Grüneisen parameter at 300 K: calculated and measured

zinc-blende InSb (F-43m). Calculations give 0.583 with PBEsol, 0.026 with PET-OMAD-S (machine-learned potential), 0.59 with r²SCAN+rVV10 and 0.687 with r2SCAN. Measurements give 0.56 (high-temperature value, thermal expansion) and 0.8.

Bi4Ge3O12 (I-43d). Calculations give 0.57 with r2SCAN. Experiment gives 1.18 (298 K).

Cu2O (Pn-3m). Calculations give -0.1 with r2SCAN. In the lab it is 0.235 (cubic, from measured expansion, bulk modulus and heat capacity) and 0.223 (cubic, 293 K, from measured expansion, bulk modulus and heat capacity).

rutile ZnF2 (P42/mnm). Calculations give 0.738 with PBEsol. Measurements give 0.969 (rutile, 296 K, thermodynamic, from Hill average bulk modulus, ultrasonic pulse).